Calculated properties

crystal & space group & system & theory & mean electron mass [electron masses] \\
\hline
tin monoxide (SnO) & Cmce & at 4 GPa & mBEEF & 0.26 \\
thallium hexafluoroantimonate (TlSbF6) & R-3 & - & TM & 1.06 \\
C20H8S2 & P21/c & at 3 GPa & SCAN+rVV10 & 3.14 \\
CaHOBr & P63mc & - & hybrid DFT (HSE06) & 0.35 \\